When Zn2SnMg2Se5 [I4mm] is calculated with MACE-MPA-0 (machine-learned potential), the energy of formation is -0.72 eV per atom.